When Al(C2H5)3 adsorbed on Al-terminated θ-CuAl2(001) precovered with 8.2 Cl per nm² (1.46 nm² cell) is calculated with optB88-vdW//rev-vdW-DF2 (remark: the same calculation in rev-vdW-DF2 missed its lab check on clean surfaces; the surface itself rearranges), the E_ads (negative if bound) is -0.85 eV. We ran DFT (PBEsol) on wurtzite-structure Ga0.75Sc0.25N with 2.08% of its cation sites occupied by B (σ = 0, Ga35Sc12BN48 SQS (one configuration), homogeneous P reversal, wurtzite → h-BN-like → inverted wurtzite) and found that its switched charge density along c divided by two (Ps) is 121.5 μC/cm².